DFT results

According to r²SCAN, Ag10CaIn2 [Fmmm] has a bulk resistivity times mean free path along the axis where the product is largest of 17.0 ×10⁻¹⁶ Ω m².
According to r2SCAN+rVV10, AsBa6I3Po2 [C2/m] has a bulk resistivity times mean free path along the axis where the product is largest of 39.2 ×10⁻¹⁶ Ω m².
According to r2SCAN+rVV10, Sn6PTe3S2 [C2/m] has a bulk resistivity times mean free path along the axis where the product is largest of 29.1 ×10⁻¹⁶ Ω m².
At the r²SCAN level, Y2Ag2Al3 [Cmcm] shows a bulk resistivity times mean free path along the axis where the product is largest of 24.2 ×10⁻¹⁶ Ω m².
At the r²SCAN level, GaPt4Y2Zn3 [P-4m2] shows a bulk resistivity times mean free path along the axis where the product is largest of 18.0 ×10⁻¹⁶ Ω m².
According to r²SCAN, Ag2GaZn5 [I4mm] has a bulk resistivity times mean free path along the axis where the product is largest of 16.6 ×10⁻¹⁶ Ω m².
At the r²SCAN level, Mg2TaNb3N6 [C2/m] shows a bulk resistivity times mean free path along the axis where the product is largest of 94.7 ×10⁻¹⁶ Ω m².
At the r²SCAN level, Hf2Si2Ta [P4/mbm] shows a bulk resistivity times mean free path along the axis where the product is largest of 21.0 ×10⁻¹⁶ Ω m².